Simulation summary

* rhombohedral MnFeCo₃Ni₃ [R3̄m, #166], neutral point defect Fe_Mn, 32-atom supercell, referenced to the pure elements: GGA-PBEsol E_f -0.27 eV
* tetragonal Zn₂Cd₃S₄Te [I4̄m2, #119], neutral point defect Te_Zn, 30-atom supercell, referenced to the pure elements: GGA-PBE (remark: doubtful: it includes the strain energy of another functional's geometry) E_f 3.42 eV